* N2H4* → NH2NH* + H* on Ru(0001) precovered with 11.8 O/nm², 1.02 nm² cell: harmonic transition-state theory on rev-vdW-DF2 (remark: this method missed its lab check on clean surfaces' barriers; any barrier to entering the layer is left out) common logarithm of the reaction probability per surface collision from the gas phase at 300 °C, layer blocking not included -2.8
* MoO2Cl2* → MoO2Cl* + Cl* on Mo(110) already carrying 3.6 × 10¹⁴ C2H5/cm², 1.12 nm² cell: harmonic transition-state theory on r²SCAN+rVV10//rev-vdW-DF2 (remark: the same calculation in rev-vdW-DF2 missed its lab check on clean surfaces' barriers; no saddle, and the path may rise further; may be too fast, as any rise to the separated fragments isn't counted) common logarithm of the reaction probability per surface collision from the gas phase at 300 °C, layer blocking not included 0.0
* the reaction SiH2I2* → SiH2I* + I* on Si-terminated tetragonal MoSi2(112) precovered with 16.9 Si per nm², 1.24 nm² cell: harmonic transition-state theory on rev-vdW-DF2 (remark: this method missed its lab check on clean surfaces' barriers; the layer has a lower arrangement that the search missed; the surface itself rearranges; counts from the reactant's rearranged layer) log10 of the reactive sticking coefficient at 300 °C -0.6
* BH3* → BH2* + H* on Ir(111) precovered with 7.8 F/nm², 1.03 nm² cell: harmonic transition-state theory on r²SCAN+rVV10//rev-vdW-DF2 (remark: the same calculation in rev-vdW-DF2 missed its lab check on clean surfaces' barriers; any barrier to entering the layer is left out; no saddle was found on the path) common logarithm of the reaction probability per surface collision from the gas phase at 300 °C, layer blocking not included 0.0
* Rh(CH2CHCH2)3* → Rh(CH2CHCH2)2* + CH2CHCH2* on NH-precovered Rh(111) (3.8 NH/nm²), 1.57 nm² cell: harmonic transition-state theory on r²SCAN+rVV10//rev-vdW-DF2 (remark: the same calculation in rev-vdW-DF2 missed its lab check on clean surfaces' barriers; any barrier to entering the layer is left out; only an estimate, as no saddle converged; the slab's lower magnetic state isn't used; may be too fast, as any rise to the separated fragments isn't counted) common logarithm of the reaction probability per surface collision from the gas phase at 300 °C, layer blocking not included 0.0
* reaction Al(Cp)* → Al* + (Cp)* on Al-terminated θ-CuAl2(001) precovered with 10.9 Al per nm², 1.46 nm² cell: harmonic transition-state theory on r²SCAN+rVV10//rev-vdW-DF2 (remark: the same calculation in rev-vdW-DF2 missed its lab check on clean surfaces' barriers) log10 of the reactive sticking coefficient at 300 °C 0.0